DFT results

| formula | symmetry | method | ΔE_hull [meV atom⁻¹] | mass per unit volume [g/cm³] |
|---|---|---|---|---|
| MgMn3O(PO4)3 | P2_1/m, monoclinic | r²SCAN+U | 20 | 3.66 |